crystal; case; theory; remark; rate of change of the formation energy with uniaxial-stress tensile strain along [100], highest value over orientations [meV/%]
L12 Al3Sc; cobalt replacing aluminum (CoAl); PBEsol; not checked against measurements; 40